DFT results

Zr6Sn2O [P4/mnc]; r²SCAN; 4d-projected local density of states at the Fermi level per eV per zirconium atom 0.70; 5s-projected local density of states at the Fermi level per eV per tin atom 0.012; 5p-projected local density of states at the Fermi level per eV per tin atom 0.13; 2p-projected local density of states at the Fermi level per eV per oxygen atom 0.069
Rh2FeCa2 [Immm]; r²SCAN; 3d-projected local density of states at the Fermi level per eV per calcium atom 0.17; 3d-projected local density of states at the Fermi level per eV per iron atom 0.45; 4d-projected local density of states at the Fermi level per eV per rhodium atom 0.33
Rh4NiLa2Sb3 [P-4m2]; r²SCAN; 5d-projected local density of states at the Fermi level per eV per lanthanum atom 0.55; 4f-projected local density of states at the Fermi level per eV per lanthanum atom 0.069; 3d-projected local density of states at the Fermi level per eV per nickel atom 1.41; 4d-projected local density of states at the Fermi level per eV per rhodium atom 0.64; 5s-projected local density of states at the Fermi level per eV per antimony atom 0.017; 5p-projected local density of states at the Fermi level per eV per antimony atom 0.31
Ti2NiPd9 [P4/mmm]; r²SCAN; 3d-projected local density of states at the Fermi level per eV per titanium atom 0.46; 3d-projected local density of states at the Fermi level per eV per nickel atom 0.77; 4d-projected local density of states at the Fermi level per eV per palladium atom 0.43
In3MnHf4 [P4/mmm]; r²SCAN; 5d-projected local density of states at the Fermi level per eV per hafnium atom 0.74; 3d-projected local density of states at the Fermi level per eV per manganese atom 0.30; 5s-projected local density of states at the Fermi level per eV per indium atom 0.016; 5p-projected local density of states at the Fermi level per eV per indium atom 0.20
In7Pt2Sc [I4/mmm]; r²SCAN; 3d-projected local density of states at the Fermi level per eV per scandium atom 0.60; 5d-projected local density of states at the Fermi level per eV per platinum atom 0.14; 5s-projected local density of states at the Fermi level per eV per indium atom 0.060; 5p-projected local density of states at the Fermi level per eV per indium atom 0.21
Au2Ag3Br8 [P-1]; r2SCAN+rVV10; 4d-projected local density of states at the Fermi level per eV per silver atom 0.040; 5d-projected local density of states at the Fermi level per eV per gold atom 0.53; 4p-projected local density of states at the Fermi level per eV per bromine atom 0.28
PtRhGe2 [Pmc21]; r²SCAN; 4d-projected local density of states at the Fermi level per eV per rhodium atom 0.19; 5d-projected local density of states at the Fermi level per eV per platinum atom 0.12; 4s-projected local density of states at the Fermi level per eV per germanium atom 0.025; 4p-projected local density of states at the Fermi level per eV per germanium atom 0.12
LaPd3Au9 [C2/m]; r²SCAN; 5d-projected local density of states at the Fermi level per eV per lanthanum atom 0.35; 4f-projected local density of states at the Fermi level per eV per lanthanum atom 0.056; 4d-projected local density of states at the Fermi level per eV per palladium atom 0.32; 5d-projected local density of states at the Fermi level per eV per gold atom 0.083
Ni2Zr3Si3 [Cmcm]; r²SCAN; 4d-projected local density of states at the Fermi level per eV per zirconium atom 0.63; 3d-projected local density of states at the Fermi level per eV per nickel atom 0.42; 3p-projected local density of states at the Fermi level per eV per silicon atom 0.16
SnU2Rb2Se6 [C2/m]; r2SCAN+rVV10; 6d-projected local density of states at the Fermi level per eV per uranium atom 0.059; 5f-projected local density of states at the Fermi level per eV per uranium atom 0.92; 5s-projected local density of states at the Fermi level per eV per tin atom 0.008; 5p-projected local density of states at the Fermi level per eV per tin atom 0.003; 4p-projected local density of states at the Fermi level per eV per selenium atom 0.043
Ga4IrMg [Pmma]; r²SCAN; 5d-projected local density of states at the Fermi level per eV per iridium atom 0.19; 4s-projected local density of states at the Fermi level per eV per gallium atom 0.028; 4p-projected local density of states at the Fermi level per eV per gallium atom 0.16